The (001) surface of Ta4SeS in P4/nmm, #129 was studied in DFT-LDA, where its work function equals 3.93 eV.
The (001) surface of Cs2NiPt3Ge4 in I212121, #24 (ISPIN = 1) was studied in r2SCAN meta-GGA, where its surface energy equals 0.35 J/m².
Within r2SCAN meta-GGA, CsBa2La18Cu32Au6 in R-3m, #166 (remark: the magnetic order is undecided) is found to have a largest atomic moment of 0.11 μB, a magnetisation of 0.01 T and a size of the spin polarisation at Fermi level of 0.00 %.
CdBeSe2 in P41212, #92 was studied in HSE06 with spin-orbit coupling where it matters, averaged at 300 K, over all directions, where its mean hole mass in HSE06 equals 0.96 mₑ.
Within r²SCAN+rVV10, CaPbAl4Si4O16 in P-3, #147 is found to have a mean surface energy of the equilibrium shape of 0.87 J/m², a share of the equilibrium shape on its main form of face of 53 %, a flatness of the equilibrium shape of 1.79, an elongation of the equilibrium shape of 1, a sphericity of the equilibrium shape of 0.83 and a formation energy of a 5 nm particle of -2.994 eV per atom.
The (11-22) surface of BiGaTeO6 in P312, #149 was studied in r2SCAN meta-GGA, where its surface energy equals 0.93 J/m².
Ca2BiAlO6 in P21/c, #14 was studied in r²SCAN+rVV10, where its calculated band gap equals 2.37 eV.
Within r2SCAN meta-GGA, LiCu5Mg3Zn4Al4Se16 in P1 is found to have an energy above competing phases of 34 meV/atom.
Within r2SCAN meta-GGA, GeSi2O6 in P32, #145 is found to have a shear modulus of 38 GPa and a Young's modulus of 87 GPa.
V3SbTe2 in Cmcm, #63 was studied in r²SCAN+D4, where its density equals 6.68 g/cm³, its energy above competing phases equals 34 meV/atom and its states at Fermi level equals 0.25 per eV per atom.
Within r2SCAN meta-GGA, Pa2GeO6 in Cm is found to have an energy of formation of -3.20 eV per atom.
Within HSE06 hybrid DFT, Ca3Mn3SnO8 in R-3m, #166 is found to have a net moment of 0.00 μB per atom.